Pd4Hf3 (#148); PBEsol+DMFT; largest lasting magnetic moment of any d shell in the paramagnetic regime 0.019 μB; largest instantaneous d-shell moment m_inst 0.823 μB